AgAuAl2 [Pm] (1 + 1 superlattice) was studied in DFT-HSE06, where its density of states within about 0.4 eV of the Fermi energy equals 0.191 states/eV per atom.

Within rev-vdW-DF2, Mg4Ru2CuAg [P4/mmm, No. 123] (3 + 3 superlattice) is found to have a density of states within about 0.4 eV of the Fermi energy of 0.508 states/eV per atom.

Within DFT-r2SCAN, PdPt2NiSiGe [P3m1, No. 156] (2 + 2 superlattice) is found to have a density of states within about 0.4 eV of the Fermi energy of 0.316 states/eV per atom.

Cu4Ge2Se3S3 [Pmm2] (1 + 1 superlattice) was studied in DFT-PBEsol, where its density of states within about 0.4 eV of the Fermi energy equals 0.177 states/eV per atom.

AgAuCu2Co2Sn2 [Pmmm] (1 + 1 superlattice) was studied in DFT (LDA), where its density of states within about 0.4 eV of the Fermi energy equals 0.699 states/eV per atom.

Within DFT-r2SCAN, YGa2 [C2/m, No. 12] is found to have a density of states within about 0.4 eV of the Fermi energy of 0.413 states/eV per atom.

CoPt2Al2 [Imm2, No. 44] was studied in DFT-PBEsol, where its density of states within about 0.4 eV of the Fermi energy equals 0.720 states/eV per atom.

BaSrNi6 [R-3m, No. 166] (1 + 1 superlattice) was studied in DFT-r2SCAN (remark: doubtful), where its density of states within about 0.4 eV of the Fermi energy equals 1.115 states/eV per atom.

Pt2Pd2SiGe [P4mm, No. 99] (1 + 1 superlattice) was studied in sX-LDA, where its density of states within about 0.4 eV of the Fermi energy equals 0.154 states/eV per atom.

HfCo4Zn [F-43m, No. 216] was studied in HSE03, where its density of states within about 0.4 eV of the Fermi energy equals 0.446 states/eV per atom, its degree of spin polarisation around E_F equals -14.00 % and its maximum site-projected spin moment equals 1.955 μB.

Within DFT-r2SCAN, D022 NbAl3 [I4/mmm] is found to have a density of states within about 0.4 eV of the Fermi energy of 0.161 states/eV per atom.

Within DFT-r2SCAN, Mg2Cd2CoCu3 [P4mm, No. 99] (1 + 1 superlattice) is found to have a density of states within about 0.4 eV of the Fermi energy of 0.333 states/eV per atom, a degree of spin polarisation around E_F of -13.80 %, a G_VRH of 35.91 GPa, a Hill-averaged Young's modulus of 94.48 GPa, a maximum zone-centre phonon frequency ω_max of the modelled cell of 294.1 cm^-1 and a maximum site-projected spin moment of 1.726 μB.

Within DFT-HSE06, BaBiN3 [Pm-3m, No. 221] is found to have a density of states within about 0.4 eV of the Fermi energy of 0.813 states/eV per atom.

Within DFT-PBEsol, YCu3As2 [P-3m1, No. 164] is found to have a density of states within about 0.4 eV of the Fermi energy of 0.125 states/eV per atom.

AlSe [Fm-3m, No. 225] was studied in DFT-PBEsol, where its density of states within about 0.4 eV of the Fermi energy equals 0.418 states/eV per atom.

Pu2Ir3Rh3B4 [P6/mmm, No. 191] (1 + 1 superlattice) was studied in HISS, where its density of states within about 0.4 eV of the Fermi energy equals 0.260 states/eV per atom, its degree of spin polarisation around E_F equals 45.82 % and its maximum site-projected spin moment equals 5.178 μB.